Computed values

AlN (P63mc) with P on 2.78% of the N sites (1.3×10²¹ cm⁻³), periodic array of neutral dopants, at the undoped r2SCAN lattice, no spin-orbit coupling by HSE06 on r2SCAN geometries (remark: not checked against measurements; the valence band edge is ill-defined) => theoretical band centre of the second-lowest impurity band in the band gap above the VBM 0.71 eV, theoretical lowest energy of the second-lowest impurity band in the forbidden gap, measured from the valence-band maximum 0.60 eV, theoretical upper edge of the second-lowest dopant-induced band in the band gap above the valence-band maximum 0.85 eV, occupation fraction of the 2nd-lowest gap-state impurity band 100 %, share on P of the second-lowest impurity band in the gap 37 %, percentage of the second-lowest in-gap impurity band on the neighbors of P 14 %
Ti-doped 4H-SiC (P6₃mc, 1.56% of C sites substituted, 7.6×10²⁰ cm⁻³), periodic array of neutral dopants, site beside 4 Si (quasi-cubic), at the undoped r2SCAN lattice, site symmetry m, no spin-orbit coupling by LAK on r2SCAN geometries (remark: not checked against measurements) => theoretical band centre of the second-lowest impurity band in the band gap above the VBM 1.91 eV, theoretical lowest energy of the second-lowest impurity band in the forbidden gap, measured from the valence-band maximum 1.80 eV, theoretical upper edge of the second-lowest dopant-induced band in the band gap above the valence-band maximum 1.98 eV, occupation fraction of the 2nd-lowest gap-state impurity band 100 %, share on Ti of the second-lowest impurity band in the gap 48 %, percentage of the second-lowest in-gap impurity band on the neighbors of Ti 24 %
Ge-doped MgZnO<sub>2</sub> (Pmc2₁), 6.25% Ge_Mg, 1.3×10²¹ cm⁻³, ordered alloy, periodic array of neutral dopants, at the undoped r2SCAN lattice, no spin-orbit coupling by LAK on r2SCAN geometries (remark: not checked against measurements; the valence band edge is ill-defined) => theoretical band centre of the second-lowest impurity band in the band gap above the VBM 1.50 eV, theoretical lowest energy of the second-lowest impurity band in the forbidden gap, measured from the valence-band maximum 1.34 eV, theoretical upper edge of the second-lowest dopant-induced band in the band gap above the valence-band maximum 1.54 eV, occupation fraction of the 2nd-lowest gap-state impurity band 100 %, share on Ge of the second-lowest impurity band in the gap 30 %, percentage of the second-lowest in-gap impurity band on the neighbors of Ge 53 %